Computed values

NbMoAl6 [P4/mmm]; DFT-r2SCAN; nearest neighbours (Al–Al) 2.70 Å; nearest neighbours (Mo–Al) 2.70 Å; nearest neighbours (Nb–Al) 2.70 Å
SiCH2Cl3 [P21/c]; r2SCAN+rVV10; gap slope with pressure 69.4 meV/GPa; theoretical gap slope with log volume -0.64 eV; theoretical least direct gap slope with log volume -0.96 eV; hydrostatic bulk modulus 9.2 GPa